Task: estimate the r2SCAN+rVV10 result for a slab model of the monoclinic ZrO$_2$ (100) surface (P21/c, free-standing, 6 cation layers) (28 Å² surface cell, 1 H$_2$O added to each of the top and bottom faces) (remark: this method missed its lab check).
Answer: E$_{surf}$ (mean of both faces, relative to the crystal and free H2O at 0 K) 0.9 J/m^2 and mean H$_2$O uptake energy per molecule, relative to the adsorbate-free film (negative if downhill) -1.876 eV

Q: What does LDA on r2SCAN+rVV10 geometries give for an unsupported (010) nanosheet comprising 6 cationic layers of orthorhombic Pca21-HfO$_2$ (polar c axis, coverage of 1 HF per 26 Å² on each face) (remark: not checked against measurements)?
A: The E$_{surf}$ (mean of both faces, relative to the crystal and free HF at 0 K) is 0.5 J/m^2, the excess energy over the bulk monoclinic (P21/c) polymorph and free HF molecules at 0 K is 190.9 meV per cation, the bulk energy difference ΔE, parent phase minus monoclinic (P21/c) phase is 48.6 meV per cation and the mean HF uptake energy per molecule, relative to the adsorbate-free film (negative if downhill) is -2.647 eV.

Q: What does r2SCAN on r2SCAN+rVV10 geometries give for a free-standing (201) film of 5 cation layers cut from antipolar orthorhombic (Pbca) Hf0.5Zr0.5O2 (indexed on a 10.0 × 5.2 × 5.1 Å cell, Hf and Zr in alternate planes, bare) (remark: not checked against measurements; it may have no barrier to the lower form; only metastable)?
A: The E$_{surf}$ (mean of both faces) is 1.6 J/m^2, the E − E(bulk monoclinic P21/c) is 798.1 meV per cation and the abs(E$_{vac}$(top face) − E$_{vac}$(bottom face)) is 0.33 eV.